{"compound": "PbCdSSe", "space_group": "P3m1", "system": "(11-20) surface, 6.1 Å film", "method": "HSE06@PBE", "ionization potential [eV]": 5.29}
{"compound": "AlScO3(001) surface", "space_group": "C2/m", "system": "11.5 Å film", "method": "GGA-PBE", "ionization potential [eV]": 6.45}